Crystal, Space group, Case, Method, out-of-plane strain ε⊥ for the (001) orientation [%]
tetragonal Ti₂FeIr₂PdAl₂, "P4̄m2, #115", "biaxial ε∥ = +1%, (001) plane", r2SCAN meta-GGA, -1.632